DFT results

formula	symmetry	theory	remark	result
MgZrTiO5	Cmc21	SevenNet-0+D3(BJ) (machine-learned potential)	-	isotropic shear modulus μ (Hill approximation) 56.92 GPa; Hill-averaged Young's modulus 151.6 GPa; maximum phonon frequency at Γ (simulation cell) 726.0 cm⁻¹; ΔE_mix vs. Cmcm MgTi2O5 and Cmcm MgZr2O5 17.62 meV atom⁻¹; νH 0.332; isotropic aggregate VP 7.497 km s⁻¹
CaScCu2Pb2	P-3m1	MACE-MPA-0 (machine-learned potential)	-	isotropic shear modulus μ (Hill approximation) 28.49 GPa; Hill-averaged Young's modulus 72.03 GPa; c11 124.0 GPa; c12 38.33 GPa; c13 31.33 GPa; c33 52.28 GPa
In4PSb3	R3m	PET-OMAD-S (machine-learned potential)	-	isotropic shear modulus μ (Hill approximation) 20.60 GPa; Hill-averaged Young's modulus 53.65 GPa; c11 75.49 GPa; c12 29.49 GPa; c13 28.32 GPa; c33 83.99 GPa
Ba2RuAgC	P4/mmm	PBEsol	-	isotropic shear modulus μ (Hill approximation) 22.54 GPa; Hill-averaged Young's modulus 59.70 GPa; c11 92.78 GPa; c12 17.52 GPa; c13 26.57 GPa; c33 227.1 GPa
Zr4CoPd	P4/mmm	MACE-MPA-0 (machine-learned potential)	-	isotropic shear modulus μ (Hill approximation) 43.08 GPa; Hill-averaged Young's modulus 116.5 GPa; c11 205.9 GPa; c12 90.56 GPa; c13 111.4 GPa; c33 148.6 GPa
HfZr3CN2	Imm2	MACE-MPA-0 (machine-learned potential)	-	isotropic shear modulus μ (Hill approximation) 122.3 GPa; Hill-averaged Young's modulus 306.5 GPa; νH 0.254; isotropic aggregate VP 6.667 km s⁻¹; aggregate shear-wave velocity VS 3.831 km s⁻¹; θD from elastic constants 525.4 K
HgZn2Se3	Cc	Stillinger-Weber (force field)	-	isotropic shear modulus μ (Hill approximation) 24.45 GPa; Hill-averaged Young's modulus 64.74 GPa; νH 0.324; isotropic aggregate VP 3.818 km s⁻¹; aggregate shear-wave velocity VS 1.949 km s⁻¹; θD from elastic constants 224.1 K
W3Mo6MnCr2	Imm2	MACE-MPA-0 (machine-learned potential)	-	isotropic shear modulus μ (Hill approximation) 117.1 GPa; Hill-averaged Young's modulus 311.5 GPa; maximum phonon frequency at Γ (simulation cell) 262.3 cm⁻¹; ΔE_mix vs. F-43m WMo2Cr and F-43m WMo2Mn -6.930 meV atom⁻¹; νH 0.330; isotropic aggregate VP 6.199 km s⁻¹
MoCo2Al3	P4/mmm	PET-OMAD-S (machine-learned potential)	-	isotropic shear modulus μ (Hill approximation) 80.55 GPa; Hill-averaged Young's modulus 210.1 GPa; c11 275.0 GPa; c12 119.5 GPa; c13 157.7 GPa; c33 198.2 GPa
Nb2Co5Rh	I4/mmm	PET-OMat-S (machine-learned potential)	-	isotropic shear modulus μ (Hill approximation) 117.5 GPa; Hill-averaged Young's modulus 296.6 GPa; maximum phonon frequency at Γ (simulation cell) 267.9 cm⁻¹; ΔE_mix vs. Pm-3m NbRh3 and Pm-3m NbCo3 18.96 meV atom⁻¹; νH 0.262; isotropic aggregate VP 6.169 km s⁻¹
BaAu2Sn2	P21/m	PET-OMat-S (machine-learned potential)	-	isotropic shear modulus μ (Hill approximation) 14.71 GPa; Hill-averaged Young's modulus 40.56 GPa; νH 0.378; isotropic aggregate VP 2.830 km s⁻¹; aggregate shear-wave velocity VS 1.252 km s⁻¹; θD from elastic constants 139.9 K
CdZn5S4Te2	P3m1	PET-MAD-S 1.6 (machine-learned potential)	-	isotropic shear modulus μ (Hill approximation) 25.32 GPa; Hill-averaged Young's modulus 66.63 GPa; c11 95.31 GPa; c12 42.97 GPa; c13 36.44 GPa; c33 121.7 GPa
YAgSe2	P2/m	MACE-MPA-0 (machine-learned potential)	-	isotropic shear modulus μ (Hill approximation) 16.79 GPa; Hill-averaged Young's modulus 44.29 GPa; νH 0.319; isotropic aggregate VP 3.409 km s⁻¹; aggregate shear-wave velocity VS 1.757 km s⁻¹; θD from elastic constants 195.1 K
HgSnAsSb	I212121	PET-OMAD-S (machine-learned potential)	-	isotropic shear modulus μ (Hill approximation) 18.01 GPa; Hill-averaged Young's modulus 47.86 GPa; νH 0.329; isotropic aggregate VP 3.199 km s⁻¹; aggregate shear-wave velocity VS 1.617 km s⁻¹; θD from elastic constants 171.6 K
Ta2NbV3C3	P3m1	PBEsol	-	isotropic shear modulus μ (Hill approximation) 103.3 GPa; Hill-averaged Young's modulus 271.3 GPa; c11 459.7 GPa; c12 147.6 GPa; c13 127.9 GPa; c33 461.1 GPa
Cs5HF4	C2/m	PBEsol	-	isotropic shear modulus μ (Hill approximation) 10.01 GPa; Hill-averaged Young's modulus 25.96 GPa; νH 0.297; isotropic aggregate VP 2.759 km s⁻¹; aggregate shear-wave velocity VS 1.482 km s⁻¹; θD from elastic constants 164.2 K
CaLaRh2	P4/mmm	PBEsol	-	isotropic shear modulus μ (Hill approximation) 17.64 GPa; Hill-averaged Young's modulus 49.34 GPa; c11 112.2 GPa; c12 86.69 GPa; c13 60.20 GPa; c33 100.9 GPa
LaYAuZn	F-43m	PET-MAD-S 1.6 (machine-learned potential)	-	isotropic shear modulus μ (Hill approximation) 19.12 GPa; Hill-averaged Young's modulus 52.13 GPa; c11 81.80 GPa; c12 54.21 GPa; c44 23.80 GPa; νH 0.363
ilmenite CdSnO3	-	PET-OMAD-S (machine-learned potential)	-	isotropic shear modulus μ (Hill approximation) 41.25 GPa; Hill-averaged Young's modulus 112.6 GPa; c11 247.9 GPa; c12 134.7 GPa; c13 93.26 GPa; c33 161.3 GPa
Pd3InCu2	P-3m1	MACE-MPA-0 (machine-learned potential)	-	isotropic shear modulus μ (Hill approximation) 37.84 GPa; Hill-averaged Young's modulus 102.8 GPa; c11 161.1 GPa; c12 83.35 GPa; c13 100.8 GPa; c33 212.7 GPa
Ba2Cu2CoO2Se2	I4/mmm	PET-OMat-S (machine-learned potential)	doubtful: it relaxed to a cell whose proportions differ from the given one's by over 8%	isotropic shear modulus μ (Hill approximation) 21.88 GPa; Hill-averaged Young's modulus 59.49 GPa; c11 125.7 GPa; c12 61.07 GPa; c13 49.01 GPa; c33 84.46 GPa
Sr2TeH2	I4/mmm	PET-MAD-S 1.6+D3(BJ) (machine-learned potential)	-	isotropic shear modulus μ (Hill approximation) 28.08 GPa; Hill-averaged Young's modulus 67.75 GPa; c11 102.4 GPa; c12 8.43 GPa; c13 18.86 GPa; c33 57.10 GPa
BaSiSe3	C2/m	SevenNet-0+D3(BJ) (machine-learned potential)	-	isotropic shear modulus μ (Hill approximation) 7.67 GPa; Hill-averaged Young's modulus 20.52 GPa; νH 0.337; isotropic aggregate VP 2.585 km s⁻¹; aggregate shear-wave velocity VS 1.281 km s⁻¹; θD from elastic constants 140.0 K
BaSr2Te3	P-3m1	PET-OMAD-S (machine-learned potential)	-	isotropic shear modulus μ (Hill approximation) 18.65 GPa; Hill-averaged Young's modulus 47.00 GPa; c11 56.69 GPa; c12 17.84 GPa; c13 23.97 GPa; c33 48.44 GPa
Na3H2F	Immm	PET-MAD-S 1.6 (machine-learned potential)	-	isotropic shear modulus μ (Hill approximation) 25.65 GPa; Hill-averaged Young's modulus 59.05 GPa; νH 0.151; isotropic aggregate VP 5.695 km s⁻¹; aggregate shear-wave velocity VS 3.651 km s⁻¹; θD from elastic constants 508.5 K
TaWAl	Fmm2	MACE-MPA-0 (machine-learned potential)	-	isotropic shear modulus μ (Hill approximation) 77.52 GPa; Hill-averaged Young's modulus 204.8 GPa; νH 0.321; isotropic aggregate VP 4.686 km s⁻¹; aggregate shear-wave velocity VS 2.406 km s⁻¹; θD from elastic constants 317.1 K
LaLu5WO12	P1	PET-OMAD-S (machine-learned potential)	-	isotropic shear modulus μ (Hill approximation) 49.23 GPa; Hill-averaged Young's modulus 127.2 GPa; νH 0.292; isotropic aggregate VP 4.316 km s⁻¹; aggregate shear-wave velocity VS 2.341 km s⁻¹; θD from elastic constants 326.4 K
Ta5Pt2	I4/mmm	EAM (force field)	doubtful: it relaxed to a cell whose proportions differ from the given one's by over 8%	isotropic shear modulus μ (Hill approximation) 56.13 GPa; Hill-averaged Young's modulus 153.5 GPa; c11 238.0 GPa; c12 170.2 GPa; c13 170.8 GPa; c33 233.1 GPa
NbNiPt	C2/c	PET-OMat-S (machine-learned potential)	-	isotropic shear modulus μ (Hill approximation) 84.67 GPa; Hill-averaged Young's modulus 224.1 GPa; maximum phonon frequency at Γ (simulation cell) 256.8 cm⁻¹; ΔE_mix vs. Immm NbPt2 and Immm NbNi2 -13.14 meV atom⁻¹; νH 0.323; isotropic aggregate VP 4.997 km s⁻¹
CaAg2SiS4	I222	PET-MAD-S 1.6+D3(BJ) (machine-learned potential)	-	isotropic shear modulus μ (Hill approximation) 16.48 GPa; Hill-averaged Young's modulus 44.84 GPa; νH 0.360; isotropic aggregate VP 4.269 km s⁻¹; aggregate shear-wave velocity VS 1.996 km s⁻¹; θD from elastic constants 243.8 K
AuSbS2	Pm	BEEF-vdW	-	isotropic shear modulus μ (Hill approximation) 6.31 GPa; Hill-averaged Young's modulus 15.85 GPa; νH 0.256
stannite-type Cu2HgGeTe4	-	PET-OMAD-S (machine-learned potential)	-	isotropic shear modulus μ (Hill approximation) 18.14 GPa; Hill-averaged Young's modulus 48.68 GPa; c11 67.20 GPa; c12 45.00 GPa; c13 43.81 GPa; c33 63.51 GPa